DFT results

W substituting for Sc at the Σ5 (210)[001] symmetric tilt grain boundary in L12 Al3Sc, with 2.68 solute atoms per square nanometre
functional: r²SCAN
minimum W-Al internuclear distance: 2.66 Å
dilation normal to the GB plane relative to the clean GB: -0.01 Å